Simulation summary

crystal; case; method; remark; nuclear quadrupole coupling constant C_Q of ⁷¹Ga [MHz]
amorphous In-Ga mixed oxide with a molar In-to-Ga ratio of 1:5; Ga atom (bonded to 4 O at 1.80 to 1.85 Å), defect-free, quenched sample 8; HSE06 on r2SCAN geometries; "such values missed their lab check; a learned potential made the glass"; -11.0